formula  system  theory  remark  calculated E_gap (thin slab, incl. surface states, before reaction) [eV]  calculated gap between the highest occupied and lowest unoccupied levels of the thin slab, surface states included, after the step and loss of any gaseous product [eV]
Si(100)-(2×1) fully covered by NH2–Si–Si–H dimers, all oriented the same way within the row  etch step (*Si)2(*SiH)Si(NH2) + H2O(g) + H2O(g) → (*Si)2Si(NH2)(OH) + *SiH2 + H2O(g) (H2O breaking the Si-Si dimer bond, with a second H2O as the proton's relay), 1.18 nm² cell  r2SCAN+rVV10  its k-points omit Γ, so the gap may be too wide  1.52  1.57